CsLa$_{2}$CuTeS$_{3}$ in No. 63
functional: r²SCAN+rVV10 shifted to the HSE06 gap
theoretical absorption onset relative to the band gap: 0.88 eV
photon energy hν at the 10 per micron onset of direct absorption: 3.31 eV
α at 589 nm (direct transitions only): 0.00 per μm
limiting efficiency of a 0.5-micrometre-thick solar cell based on the direct absorption spectrum: 4.0 %

Ti3Pt4As4 in I-42m
functional: r²SCAN shifted to the HSE06 gap
theoretical absorption onset relative to the band gap: 0.43 eV
photon energy hν at the 10 per micron onset of direct absorption: 2.04 eV
α at 589 nm (direct transitions only): 13 per μm
limiting efficiency of a 0.5-micrometre-thick solar cell based on the direct absorption spectrum: 19.3 %

TlCuHgS2 in P2/c
functional: r²SCAN+rVV10 shifted to the HSE06 gap
theoretical absorption onset relative to the band gap: 0.77 eV
photon energy hν at the 10 per micron onset of direct absorption: 2.21 eV
α at 589 nm (direct transitions only): 3.2 per μm
limiting efficiency of a 0.5-micrometre-thick solar cell based on the direct absorption spectrum: 12.1 %

PuP$_{2}$IO$_{8}$ in No. 12
functional: r²SCAN shifted to the HSE06 gap
theoretical absorption onset relative to the band gap: 0.04 eV
photon energy hν at the 10 per micron onset of direct absorption: 1.92 eV
limiting efficiency of a 0.5-micrometre-thick solar cell based on the direct absorption spectrum: 28.2 %

Nb$_{2}$RuPdSn$_{2}$ in No. 122
functional: r²SCAN shifted to the HSE06 gap
theoretical absorption onset relative to the band gap: 0.54 eV
photon energy hν at the 10 per micron onset of direct absorption: 1.75 eV
α at 589 nm (direct transitions only): 67 per μm
limiting efficiency of a 0.5-micrometre-thick solar cell based on the direct absorption spectrum: 18.4 %

Sr2MgP2 in Cmc21
functional: r²SCAN+rVV10 shifted to the HSE06 gap
theoretical absorption onset relative to the band gap: 0.29 eV
photon energy hν at the 10 per micron onset of direct absorption: 2.91 eV
α at 589 nm (direct transitions only): 0.00 per μm
limiting efficiency of a 0.5-micrometre-thick solar cell based on the direct absorption spectrum: 14.0 %

LiBa2CuP2 in P-6m2
functional: r²SCAN shifted to the HSE06 gap
theoretical absorption onset relative to the band gap: 0.67 eV
photon energy hν at the 10 per micron onset of direct absorption: 2.02 eV
α at 589 nm (direct transitions only): 14 per μm
limiting efficiency of a 0.5-micrometre-thick solar cell based on the direct absorption spectrum: 15.4 %

Fr$_{2}$MnBr$_{5}$ in No. 107
functional: r²SCAN+U+rVV10 shifted to the HSE06 gap
theoretical absorption onset relative to the band gap: 0.36 eV
photon energy hν at the 10 per micron onset of direct absorption: 1.62 eV
α at 589 nm (direct transitions only): 19 per μm
limiting efficiency of a 0.5-micrometre-thick solar cell based on the direct absorption spectrum: 20.7 %

K4In3RuO8 in R-3m
functional: r²SCAN shifted to the HSE06 gap
theoretical absorption onset relative to the band gap: 0.14 eV
photon energy hν at the 10 per micron onset of direct absorption: 4.59 eV
α at 589 nm (direct transitions only): 0.00 per μm
limiting efficiency of a 0.5-micrometre-thick solar cell based on the direct absorption spectrum: 7.4 %

Bi4MgTe7 in P-3m1
functional: r²SCAN+rVV10 shifted to the HSE06 gap
theoretical absorption onset relative to the band gap: 0.26 eV
photon energy hν at the 10 per micron onset of direct absorption: 1.58 eV
α at 589 nm (direct transitions only): 58 per μm
limiting efficiency of a 0.5-micrometre-thick solar cell based on the direct absorption spectrum: 25.4 %

AgAlSeS in I212121
functional: r²SCAN shifted to the HSE06 gap
theoretical absorption onset relative to the band gap: 0.20 eV
photon energy hν at the 10 per micron onset of direct absorption: 4.12 eV
α at 589 nm (direct transitions only): 0.00 per μm
limiting efficiency of a 0.5-micrometre-thick solar cell based on the direct absorption spectrum: 5.9 %

LiCm$_{5}$S$_{8}$ in No. 82
functional: r²SCAN shifted to the HSE06 gap
theoretical absorption onset relative to the band gap: 0.36 eV
photon energy hν at the 10 per micron onset of direct absorption: 3.23 eV
α at 589 nm (direct transitions only): 0.00 per μm
limiting efficiency of a 0.5-micrometre-thick solar cell based on the direct absorption spectrum: 8.0 %

PdTeSe3 in P-1
functional: r²SCAN+rVV10 shifted to the HSE06 gap
theoretical absorption onset relative to the band gap: 0.32 eV
photon energy hν at the 10 per micron onset of direct absorption: 1.09 eV
α at 589 nm (direct transitions only): 45 per μm
limiting efficiency of a 0.5-micrometre-thick solar cell based on the direct absorption spectrum: 15.4 %

IrVI$_{6}$ in No. 162
functional: r²SCAN+U+rVV10 shifted to the HSE06 gap
theoretical absorption onset relative to the band gap: 0.10 eV
photon energy hν at the 10 per micron onset of direct absorption: 1.92 eV
α at 589 nm (direct transitions only): 6.2 per μm
limiting efficiency of a 0.5-micrometre-thick solar cell based on the direct absorption spectrum: 25.2 %

UAg2Y2Se6 in P-1, triclinic
functional: r²SCAN+rVV10 shifted to the HSE06 gap
theoretical absorption onset relative to the band gap: 0.21 eV
photon energy hν at the 10 per micron onset of direct absorption: 3.45 eV
α at 589 nm (direct transitions only): 0.00 per μm
limiting efficiency of a 0.5-micrometre-thick solar cell based on the direct absorption spectrum: 13.2 %

K$_{2}$TcI$_{4}$Br$_{2}$ in No. 12
functional: r²SCAN+rVV10 shifted to the HSE06 gap
theoretical absorption onset relative to the band gap: 0.28 eV
photon energy hν at the 10 per micron onset of direct absorption: 2.31 eV
α at 589 nm (direct transitions only): 0.27 per μm
limiting efficiency of a 0.5-micrometre-thick solar cell based on the direct absorption spectrum: 17.0 %

SrMoN$_{3}$ in No. 1
functional: r²SCAN shifted to the HSE06 gap
theoretical absorption onset relative to the band gap: 0.19 eV
photon energy hν at the 10 per micron onset of direct absorption: 1.93 eV
α at 589 nm (direct transitions only): 13 per μm
limiting efficiency of a 0.5-micrometre-thick solar cell based on the direct absorption spectrum: 25.6 %

C$_{16}$H$_{13}$BrOS in No. 9
functional: r²SCAN+rVV10 shifted to the HSE06 gap
theoretical absorption onset relative to the band gap: 0.22 eV
photon energy hν at the 10 per micron onset of direct absorption: 2.89 eV
α at 589 nm (direct transitions only): 0.00 per μm
limiting efficiency of a 0.5-micrometre-thick solar cell based on the direct absorption spectrum: 8.2 %

Rb$_{2}$AgZnF$_{6}$ in No. 139
functional: r²SCAN shifted to the HSE06 gap
theoretical absorption onset relative to the band gap: 0.18 eV
photon energy hν at the 10 per micron onset of direct absorption: 2.39 eV
α at 589 nm (direct transitions only): 0.00 per μm
limiting efficiency of a 0.5-micrometre-thick solar cell based on the direct absorption spectrum: 14.3 %

FeTiO3 in Cmcm
functional: r²SCAN+U shifted to the HSE06 gap
theoretical absorption onset relative to the band gap: 0.53 eV
photon energy hν at the 10 per micron onset of direct absorption: 3.03 eV
α at 589 nm (direct transitions only): 0.00 per μm
limiting efficiency of a 0.5-micrometre-thick solar cell based on the direct absorption spectrum: 3.1 %

NaLiIn$_{2}$Te$_{4}$ in No. 82
functional: r²SCAN+rVV10 shifted to the HSE06 gap
theoretical absorption onset relative to the band gap: 0.11 eV
photon energy hν at the 10 per micron onset of direct absorption: 2.78 eV
α at 589 nm (direct transitions only): 0.00 per μm
limiting efficiency of a 0.5-micrometre-thick solar cell based on the direct absorption spectrum: 15.8 %

BaGeP$_{2}$ in No. 15
functional: r²SCAN+rVV10 shifted to the HSE06 gap
theoretical absorption onset relative to the band gap: 0.58 eV
photon energy hν at the 10 per micron onset of direct absorption: 2.55 eV
α at 589 nm (direct transitions only): 1.6 per μm
limiting efficiency of a 0.5-micrometre-thick solar cell based on the direct absorption spectrum: 16.8 %

Pb$_{2}$InPuBr$_{8}$ in No. 10
functional: r²SCAN+rVV10 shifted to the HSE06 gap
theoretical absorption onset relative to the band gap: 0.27 eV
photon energy hν at the 10 per micron onset of direct absorption: 4.20 eV
α at 589 nm (direct transitions only): 0.00 per μm
limiting efficiency of a 0.5-micrometre-thick solar cell based on the direct absorption spectrum: 6.4 %

Tl$_{3}$ErSc$_{2}$Te$_{6}$ in No. 12
functional: r²SCAN+rVV10 shifted to the HSE06 gap
remark: 4f levels left out
theoretical absorption onset relative to the band gap: 1.10 eV
photon energy hν at the 10 per micron onset of direct absorption: 2.29 eV
α at 589 nm (direct transitions only): 2.1 per μm
limiting efficiency of a 0.5-micrometre-thick solar cell based on the direct absorption spectrum: 8.2 %

K$_{2}$Cd$_{2}$IrO$_{6}$ in No. 12
functional: r²SCAN shifted to the HSE06 gap
theoretical absorption onset relative to the band gap: 0.04 eV
photon energy hν at the 10 per micron onset of direct absorption: 1.90 eV
limiting efficiency of a 0.5-micrometre-thick solar cell based on the direct absorption spectrum: 29.2 %

CuMgScTe$_{3}$ in No. 11
functional: r²SCAN+rVV10 shifted to the HSE06 gap
theoretical absorption onset relative to the band gap: 0.57 eV
photon energy hν at the 10 per micron onset of direct absorption: 2.18 eV
α at 589 nm (direct transitions only): 7.1 per μm
limiting efficiency of a 0.5-micrometre-thick solar cell based on the direct absorption spectrum: 19.0 %

KUBS$_{4}$ in No. 11
functional: r²SCAN shifted to the HSE06 gap
theoretical absorption onset relative to the band gap: 0.16 eV
photon energy hν at the 10 per micron onset of direct absorption: 3.31 eV
α at 589 nm (direct transitions only): 0.72 per μm
limiting efficiency of a 0.5-micrometre-thick solar cell based on the direct absorption spectrum: 18.8 %

La$_{3}$BiS$_{6}$ in No. 148
functional: r²SCAN shifted to the HSE06 gap + spin-orbit coupling
theoretical absorption onset relative to the band gap: 0.19 eV
photon energy hν at the 10 per micron onset of direct absorption: 2.93 eV
α at 589 nm (direct transitions only): 0.00 per μm
limiting efficiency of a 0.5-micrometre-thick solar cell based on the direct absorption spectrum: 9.5 %

RbFeS$_{2}$ in No. 71
functional: r²SCAN+rVV10 shifted to the HSE06 gap
theoretical absorption onset relative to the band gap: 0.18 eV
photon energy hν at the 10 per micron onset of direct absorption: 2.84 eV
α at 589 nm (direct transitions only): 0.00 per μm
limiting efficiency of a 0.5-micrometre-thick solar cell based on the direct absorption spectrum: 9.8 %

Cs$_{2}$AcBiSe$_{4}$ in No. 10
functional: r²SCAN+rVV10 shifted to the HSE06 gap
theoretical absorption onset relative to the band gap: 0.41 eV
photon energy hν at the 10 per micron onset of direct absorption: 2.93 eV
α at 589 nm (direct transitions only): 0.00 per μm
limiting efficiency of a 0.5-micrometre-thick solar cell based on the direct absorption spectrum: 8.1 %

La$_{2}$GeAt$_{2}$ in No. 166
functional: r²SCAN+rVV10 shifted to the HSE06 gap
theoretical absorption onset relative to the band gap: 0.07 eV
photon energy hν at the 10 per micron onset of direct absorption: 0.80 eV
α at 589 nm (direct transitions only): 20 per μm
limiting efficiency of a 0.5-micrometre-thick solar cell based on the direct absorption spectrum: 21.1 %

In2ClF in P21/m
functional: r²SCAN+rVV10 shifted to the HSE06 gap
theoretical absorption onset relative to the band gap: 0.98 eV
photon energy hν at the 10 per micron onset of direct absorption: 2.14 eV
α at 589 nm (direct transitions only): 9.3 per μm
limiting efficiency of a 0.5-micrometre-thick solar cell based on the direct absorption spectrum: 4.6 %